First-principles data

PBEsol on HSE06 geometries predicts that a Si dangling bond (backed by three N) (charge +1; 4.9 Å into the amorphous Si3N4 from the interface at the N face (000-1) of GaN; nearest its centre are Si at 0.0 Å, N at 1.6 Å and N at 1.6 Å) in a stack of Si3N4 on the polar faces of GaN (remark: atoms' shifts narrowly missed their lab check; one small model of the interface) has an initial-state Si 2p binding-energy shift caused by the defect (one atom 0.0 Å from the defect's centre) of 1.68 eV, an initial-state N 1s binding-energy shift caused by the defect (one atom 1.6 Å from the defect's centre, the lower in value of 2 sorts there) of 1.08 eV, an initial-state N 1s binding-energy shift caused by the defect (one atom 1.6 Å from the defect's centre, the higher in value of 2 sorts there) of 1.20 eV, an initial-state N 1s binding-energy shift caused by the defect (one atom 1.7 Å from the defect's centre) of 1.16 eV, an initial-state Si 2p binding-energy shift caused by the defect (one atom 2.5 Å from the defect's centre) of 0.80 eV and an initial-state Si 2p binding-energy shift caused by the defect (one atom 2.7 Å from the defect's centre) of 0.53 eV.
PBEsol on HSE06 geometries predicts that interstitial H (charge -1; 5.5 Å into the 4H-SiC from the interface; nearest its centre are H at 0.0 Å, Si at 1.7 Å and Si at 1.8 Å) in a stack of SiO2 on 4H-SiC(1-100) (remark: atoms' shifts narrowly missed their lab check; one small model of the interface) has an initial-state Si 2p binding-energy shift caused by the defect (mean over 4 atoms 3.6 Å from the defect's centre) of -0.42 eV.
PBEsol on HSE06 geometries gives interstitial H (charge -1; 2.8 Å into the amorphous SiO2 from the Si/SiO2 interface at the channel's upper face; nearest its centre are H at 0.0 Å, Si at 1.4 Å and O at 2.1 Å) in a stack of ZrO2/SiO2 on Si(001) (remark: atoms' shifts narrowly missed their lab check; one small model of the interface; atoms move off their sites) an initial-state Si 2p binding-energy shift caused by the defect (one atom 1.4 Å from the defect's centre) of -1.10 eV, an initial-state O 1s binding-energy shift caused by the defect (one atom 2.1 Å from the defect's centre) of -1.54 eV, an initial-state O 1s binding-energy shift caused by the defect (one atom 2.5 Å from the defect's centre, the 3rd highest in value of 3 sorts there) of -0.27 eV, an initial-state O 1s binding-energy shift caused by the defect (one atom 2.5 Å from the defect's centre, the 2nd highest in value of 3 sorts there) of -0.04 eV, an initial-state O 1s binding-energy shift caused by the defect (one atom 2.5 Å from the defect's centre, the highest in value of 3 sorts there) of 0.06 eV and an initial-state O 1s binding-energy shift caused by the defect (one atom 2.6 Å from the defect's centre) of -0.17 eV.
PBEsol on HSE06 geometries predicts that an O vacancy (charge 0; 2.5 Å into the amorphous SiO2 from the interface; nearest its centre are Si at 1.2 Å, Si at 1.5 Å and O at 1.9 Å) in a stack of SiO2 layer on the (111) surface of silicon (remark: atoms' shifts narrowly missed their lab check; one small model of the interface) has an initial-state Si 2p binding-energy shift caused by the defect (one atom 1.2 Å from the defect's centre) of -0.24 eV, an initial-state Si 2p binding-energy shift caused by the defect (one atom 1.5 Å from the defect's centre) of -0.24 eV, an initial-state O 1s binding-energy shift caused by the defect (one atom 1.9 Å from the defect's centre) of 0.04 eV, an initial-state O 1s binding-energy shift caused by the defect (one atom 2.3 Å from the defect's centre) of 0.11 eV, an initial-state O 1s binding-energy shift caused by the defect (one atom 2.4 Å from the defect's centre) of 0.04 eV and an initial-state O 1s binding-energy shift caused by the defect (one atom 2.5 Å from the defect's centre, the lower in value of 2 sorts there) of 0.00 eV.
PBEsol on HSE06 geometries gives a Si dangling bond (backed by two Ge and one Si) with added S (charge -1; 0.2 Å into the Si0.75Ge0.25 from the Si0.75Ge0.25/SiO2 interface at the channel's lower face; nearest its centre are S at 1.1 Å, Si at 1.1 Å and Si at 2.5 Å) in a stack of HfO2/SiO2 on Si0.75Ge0.25(001) strained to Si (remark: atoms' shifts narrowly missed their lab check; one small model of the interface; the alloy is an ordered stand-in) an initial-state Si 2p binding-energy shift caused by the defect (one atom 1.1 Å from the defect's centre) of 0.39 eV, an initial-state Si 2p binding-energy shift caused by the defect (one atom 2.5 Å from the defect's centre) of -0.37 eV, an initial-state Ge 2p binding-energy shift caused by the defect (one atom 2.6 Å from the defect's centre) of -0.02 eV, an initial-state Ge 2p binding-energy shift caused by the defect (one atom 2.7 Å from the defect's centre) of -0.01 eV, an initial-state O 1s binding-energy shift caused by the defect (one atom 3.1 Å from the defect's centre) of -0.01 eV and an initial-state Si 2p binding-energy shift caused by the defect (one atom 3.2 Å from the defect's centre) of 0.12 eV.
PBEsol on HSE06 geometries gives interstitial H (charge +1; 0.4 Å into the Si from the interface; nearest its centre are H at 0.0 Å, N at 1.0 Å and Si at 2.3 Å) in a stack of Si3N4 layer on the (001) surface of silicon (remark: atoms' shifts narrowly missed their lab check; one small model of the interface) an initial-state Si 2p binding-energy shift caused by the defect (one atom 2.9 Å from the defect's centre, the higher in value of 2 sorts there) of 0.40 eV, an initial-state N 1s binding-energy shift caused by the defect (one atom 3.0 Å from the defect's centre) of 0.45 eV, an initial-state Si 2p binding-energy shift caused by the defect (mean over 2 atoms 3.2 Å from the defect's centre, the lower in value of 2 sorts there) of 0.30 eV, an initial-state Si 2p binding-energy shift caused by the defect (one atom 3.2 Å from the defect's centre, the higher in value of 2 sorts there) of 0.37 eV, an initial-state N 1s binding-energy shift caused by the defect (one atom 3.3 Å from the defect's centre) of 0.46 eV and an initial-state Si 2p binding-energy shift caused by the defect (one atom 3.4 Å from the defect's centre) of 0.30 eV.
PBEsol on HSE06 geometries gives a Si dangling bond (backed by two Si and one O) with Al in place of the Si (charge 0; 0.7 Å into the Si from the Si/SiO2 interface at the channel's upper face; nearest its centre are Al at 0.0 Å, O at 1.7 Å and Si at 2.4 Å) in a stack of HfO2/SiO2 on Si(001) (remark: atoms' shifts narrowly missed their lab check; one small model of the interface) an initial-state Si 2p binding-energy shift caused by the defect (one atom 3.5 Å from the defect's centre) of 0.08 eV, an initial-state Si 2p binding-energy shift caused by the defect (one atom 3.6 Å from the defect's centre) of 0.17 eV, an initial-state Si 2p binding-energy shift caused by the defect (mean over 2 atoms 3.8 Å from the defect's centre) of -0.07 eV, an initial-state Si 2p binding-energy shift caused by the defect (mean over 4 atoms 4.0 Å from the defect's centre) of -0.03 eV and an initial-state O 1s binding-energy shift caused by the defect (one atom 4.0 Å from the defect's centre) of -0.02 eV.